First-principles data

When F4 Li6 O1 [R3̄m] is calculated with r2SCAN+rVV10, the mean atomic volume is 9.0 A^3/atom. We ran HSEsol on Ba2 Cl3 Sb1 [Pnma] and found that its mean atomic volume is 30.1 A^3/atom.